Simulation summary

triclinic La₈CuSn₂ (P1̄, #2), Sn-site In, 1 in 6 by r2SCAN+SOC -> N(E) within ~0.4 eV of EF 1.054 states/eV per atom